DFT-r2SCAN gives B_Ge–O_i in zinc-blende SiGe [F-43m] (an ordered alloy, charge -1, Cs symmetry, local vibrational mode: the 11th highest of 11, in a phonon gap) a share of the mode's kinetic energy (on a Si 2.11 Å from the defect's B) of 0.04.
r2SCAN+rVV10 gives aniline adsorbed on fluorinated bixbyite Y2O3(111), with 9.3 F per nm² (coverage 0.52 × 10¹⁴ cm⁻², molecular state) (remark: not checked against measurements; one of several forms of this termination) an adsorption energy (negative if bound) of -1.13 eV.
ωB97X-D3(BJ) predicts that the transition state of the gas-phase protolysis Nb(OH)Cl4 + H2O → Nb(OH)2Cl3 + HCl (singlet path) has a magnitude of the imaginary frequency of 510 cm-1 and a total Hirshfeld charge on the first reactant's atoms of 0.03 e.
DFT-HSE06 gives a Pt_i center in ZrSiO4 (zirconium(IV) silicate) [I41/amd] (remark: a lower state may be missing; spin-orbit coupling matters here, and is left out; less sure for a partly filled d or f shell; a charge may not be stable; the host's gap may be too narrow; this method missed its lab check) a transition level above valence band (+4/+3) of 1.44 eV, a transition level below conduction band (+4/+3) of 5.01 eV, a transition level above valence band (+3/+2) of 1.56 eV, a transition level below conduction band (+3/+2) of 4.90 eV, a transition level above valence band (+2/+1) of 3.01 eV and a transition level below conduction band (+2/+1) of 3.45 eV.